DFT results

DFT-HSE06 run on rhombohedral K5CuP2 (R-3m) finished: density = 2.269 g/cm³, mean distance to the nearest neighbour = 2.941 Å, lattice constant a = 5.604 Å, lattice constant c = 25.92 Å, mean distance from the P site to its first shell of neighbours = 2.237 Å
DFT-PBEsol run on orthorhombic Cr3Pt13 (Amm2) (remark: not the ground state) finished: density = 19.17 g/cm³, mean distance to the nearest neighbour = 2.663 Å, lattice constant a = 7.759 Å, lattice constant b = 7.709 Å, lattice constant c = 7.799 Å, mean distance from the Pt site to its 12 nearest neighbours = 2.748 Å